Calculated properties

| compound | space group | functional | result |
|---|---|---|---|
| barite-type CsClO$_4$ | - | HSE06 hybrid DFT | computed energy band gap 7.74 eV |
| Mn1 Ni1 Sc1 Si2 | I-4m2 | r2SCAN meta-GGA | main component V$_{zz}$ of the EFG tensor at Si -1.67 ×10²¹ V/m²; EFG asymmetry parameter η at the Si site 0.23 |